We ran GFN1-xTB (tight binding) on Pb6SSe5 (C2/m) and found that its highest zone-center phonon frequency of the computed cell is 253.1 cm-1.
When MgIn2SiO6 (No. 87) is calculated with PBEsol, the highest zone-center phonon frequency of the computed cell is 914.0 cm-1.
When CsRbInBiI6 (F-43m) is calculated with PET-OMat-S (machine-learned potential), the highest zone-center phonon frequency of the computed cell is 111.5 cm-1.
We ran PBEsol on Tl2MnBr4Cl2 (No. 139) and found that its highest zone-center phonon frequency of the computed cell is 356.2 cm-1, its largest single-site spin moment (m_max) is 2.857 Bohr magnetons, its magnetocrystalline anisotropy energy (positive for an easy axis) is 0.092 meV/atom, its MAE per unit volume (positive for easy-axis anisotropy) is 0.552 MJ/m³ and its orbital contribution to the magnetic moment of the most magnetic element is 0.062 Bohr magnetons.
When Ag2Al2S3O (No. 5) is calculated with MACE-MPA-0 (machine-learned potential), the highest zone-center phonon frequency of the computed cell is 918.7 cm-1.
We ran MACE-MPA-0 (machine-learned potential) on YSc3Ge8 (C222) and found that its highest zone-center phonon frequency of the computed cell is 231.6 cm-1.
When Ga6NSb2PAs2 (No. 6) is calculated with PET-OMAD-S (machine-learned potential), the highest zone-center phonon frequency of the computed cell is 515.3 cm-1.
We ran SevenNet-0+D3(BJ) (machine-learned potential) on Zn3Sn2SiO9 (No. 5) and found that its highest zone-center phonon frequency of the computed cell is 927.1 cm-1 and its excess enthalpy over a mechanical mixture of Amm2 ZnSiO3 and Amm2 ZnSnO3 is -3.456 meV/atom.
When CaMgW2O8 (I-4) is calculated with MACE-MPA-0 (machine-learned potential), the highest zone-center phonon frequency of the computed cell is 850.7 cm-1.
When Nb2MoW3Cr2N4 (No. 107) is calculated with SevenNet-l3i5 (machine-learned potential), the highest zone-center phonon frequency of the computed cell is 792.2 cm-1 and the excess enthalpy over a mechanical mixture of P4mm NbMo2CrN2 and P4mm NbW2CrN2 is 2.871 meV/atom.
When PbSn3Te3Se (No. 38) is calculated with PBEsol, the highest zone-center phonon frequency of the computed cell is 127.5 cm-1.
We ran PET-OMAD-S (machine-learned potential) on BiAs7Se12 (No. 6) and found that its highest zone-center phonon frequency of the computed cell is 255.1 cm-1.
When Sb2Ge2O7 (C2/m) is calculated with SevenNet-l3i5 (machine-learned potential), the highest zone-center phonon frequency of the computed cell is 854.7 cm-1.
When Pb3ZnSTeSe2 (Amm2) is calculated with PBEsol, the highest zone-center phonon frequency of the computed cell is 221.9 cm-1.
We ran rVV10 on FeSnPb2O6 (No. 146) (remark: doubtful) and found that its highest zone-center phonon frequency of the computed cell is 592.1 cm-1.
We ran PET-OMat-S (machine-learned potential) on Ta4VS8 (No. 8) and found that its highest zone-center phonon frequency of the computed cell is 409.0 cm-1.